{"compound": "SiHCl3 adsorbed on Si-terminated Mo3Si(110) precovered with 8.9 C per nm²", "system": "1.35 nm² cell", "method": "rev-vdW-DF2", "remark": "the surface itself rearranges; may include a further rebuilding of the surface", "longest Cl–Si bond in the adsorbed species [Å]": 2.05, "Si–H bond length in the adsorbate [Å]": 1.49}
{"compound": "As on Se's site in free-standing monolayer PdSe2 (pentagonal)", "method": "HSE06", "remark": "a hybrid suits the metal reservoir poorly; not checked against measurements", "E_f (q = 0) vs. solid As and solid Se [eV]": 0.77}
{"compound": "amorphous gallium-zinc oxide (2:1 Ga:Zn)", "system": "O atom (bonded to 2 Ga and 1 Zn; to 2 Ga without the defect; 3.27 Å from the defect) at interstitial H (charge +1; as a hydroxyl; nearest metals Ga at 2.3 Å, Ga at 2.4 Å, Ga at 2.6 Å, Ga at 3.3 Å and Ga at 3.3 Å)", "method": "HSE06 on r2SCAN geometries", "remark": "such values missed their lab check; a learned potential made the glass", "C_Q (e²qQ/h) of ¹⁷O [MHz]": -6.60}
{"compound": "α-cristobalite SiO2(101) with a single-silanol density of 4.9 nm⁻²", "system": "band of the Si-O stretch of OH bonded to Si (mixed with the bend of OH bonded to Si; motion of the slab's own bonds; the lower in wavenumber of 2 such; one mode per cell) at the reacting site after the step O-H* + Hf(MeCp)2Me(OMe) → O-Hf(MeCp)2Me* + MeOH, cell covering 1.6 square nanometres", "method": "PBEsol", "remark": "not checked against measurements; the product may have lower forms; rough, from few k-points", "absolute IR intensity A per cell (E ∥ surface, both directions summed) [km/mol]": 82}
{"compound": "alpha-quartz GeO2", "space_group": "P3121", "system": "N on O's site next to N on O's site, charge -1, spin 1/2, about C1 symmetry, nucleus: Ge with 3 O at 1.74 to 1.76 Å and 1 N at 1.81 Å, 1.81 Å from the atom with the most spin", "method": "r2SCAN on HSE06 geometries", "remark": "this charge is never the stable one; the isotropic part lacks core polarization", "isotropic ⁷³Ge hyperfine constant [MHz]": 20.6, "⁷³Ge dipolar hyperfine constant T (A∥ = a_iso + 2T) [MHz]": -0.56}
{"compound": "monoclinic hafnium oxide", "system": "Li–Ti defect pair (Li_i–Ti_Hf), spin-polarized, total moment 0 μB at charge state +1 and 1 μB at charge state 0", "method": "HSE06", "generalized coordinate change ΔQ, charge states +1/0 [amu^½ Å]": 2.31, "maximum displacement of any atom between the q = +1 and q = 0 geometries [Å]": 0.15}
{"compound": "4H-silicon carbide", "space_group": "P63mc", "system": "pair made of vanadium at the Si position and Si on the C site, 4H polytype, charge -1, spin 1, on the quasi-cubic site of C and the quasi-cubic site of Si, about C3v symmetry, nucleus: Si with 4 C at 1.89 to 1.91 Å, 4.33 Å from the atom with the most spin", "method": "DD-PBE0 on HSE06 geometries", "remark": "the isotropic part lacks core polarization", "²⁹Si isotropic hyperfine coupling constant [MHz]": 1.97, "²⁹Si anisotropic HFCC A_aniso (A∥ = A_iso + 2A_aniso) [MHz]": 0.11}
{"compound": "β-gallium oxide", "system": "Zr–Li defect pair (Zr_Ga–Li_Ga), charge +1, spin 1, on the Ga site with 4 O at a mean 1.84 Å and the Ga site with 6 O at a mean 2.00 Å, about C1 symmetry, nucleus: Li with 4 O at 1.82 to 1.95 Å, part of the defect, 1.95 Å from the atom with the most spin", "method": "HSE06", "⁷Li A-tensor eigenvalue with the smallest absolute value [MHz]": -0.74, "⁷Li principal hyperfine coupling constant of intermediate magnitude [MHz]": -2.35, "largest-magnitude principal component of the ⁷Li HFC tensor [MHz]": -6.34}
{"compound": "trigonal Ta2C (tantalum hemicarbide)", "space_group": "P-3m1", "system": "interstitial Cr (Cr_i)", "method": "r2SCAN", "Cr Bader charge [e]": -0.95, "atomic magnetic moment of chromium [Bohr magnetons]": 0, "defect relaxation volume [Å^3]": 15.6, "minimum Cr-Ta distance [Å]": 2.35, "minimum Cr-C distance [Å]": 2.41}
{"compound": "anatase (titanium dioxide)", "system": "Ni at the Ti position (Ni_Ti), +2 charge state, S = 1, near-C2 symmetry", "method": "r2SCAN on HSE06 geometries", "remark": "a lower, rearranged state exists", "spin population summed over all Ni atoms [electrons]": 0.11, "spin population summed over all O atoms [electrons]": 1.96, "spin population summed over all Ti atoms [electrons]": -0.07}
{"compound": "non-crystalline In–Ga–Zn oxide with [In]:[Ga]:[Zn] = 1:2:1", "system": "O atom (bonded to 1 Ga and 3 Zn; 3.98 Å from the defect) at interstitial H (charge +1; as a hydroxyl; nearest metals Zn at 2.2 Å, Zn at 2.6 Å, Ga at 2.7 Å, Ga at 2.8 Å and In at 2.9 Å)", "method": "HSE06 on r2SCAN geometries", "remark": "such values missed their lab check; a learned potential made the glass", "C_Q (e²qQ/h) of ¹⁷O [MHz]": -3.31}
{"compound": "reaction Mo(PhEt)2* → Mo(cyclo[C(CHCH3)CHCHCHCHCH])(PhEt)* + H* on Mo(110) precovered with 9.1 CO per nm²", "system": "1.75 nm² cell, PhEt: ethylbenzene", "method": "optB88-vdW//rev-vdW-DF2", "remark": "the same calculation in rev-vdW-DF2 missed its lab check on clean surfaces' barriers; includes a transfer of charge that depends on the cell, and is probably overstated", "activation energy from the adsorbed reactant [eV]": 1.03}
{"compound": "triclinic Ge4Se3S", "space_group": "P-1", "system": "Br at the S position (Br_S), atomically ordered alloy, growth limit most favourable to defect formation, bromine and sulfur chemical potentials of -1.08 and -0.6 eV, respectively, measured from the elements", "method": "r2SCAN+rVV10 with HSE06 band edges + a hydrogenic model with r2SCAN's band mass", "remark": "not checked against measurements", "formation energy at the VBM for charge state 0 [eV]": 1.74}
{"compound": "bare W(110)", "system": "surface W atom (bonded to 10 W, and to O and C of the adsorbate; level with the adsorbate-free surface's top heavy atom; one of 2 alike) beside reacted COS (split into CO (on W) and S (on W)), coverage 0.88 per nm²", "method": "PBEsol ΔSCF on r2SCAN+rVV10 geometries", "remark": "its lab check passed, but had no case like this; other products may be lower", "W 4f7/2 core-level binding energy relative to EF (calibrated against one experimental peak) [eV]": 31.32, "W 4f7/2 core-level shift with respect to the substrate line [eV]": -0.07}
{"compound": "Ni(cyclo[CCHCHCHCH]) adsorbed on Si-terminated NiSi2(111) precovered with 15.6 Ni per nm²", "system": "1.15 nm² of surface per periodic cell", "method": "optB88-vdW//rev-vdW-DF2", "remark": "the same calculation in rev-vdW-DF2 missed its lab check on clean surfaces; an adsorbed state may be short-lived; it binds differently on the clean surface", "weakening of adsorption relative to the clean surface (positive if weaker) [eV]": 0.52}
{"compound": "gaseous Al(NEt2)2", "system": "name: bis(diethylamido)aluminium", "method": "binary-encounter-Bethe (BEB) theory on G0W0 levels//ωB97X-D3(BJ)", "remark": "this method missed its lab check", "total electron-impact ionization cross section at the peak [Å²]": 32.7}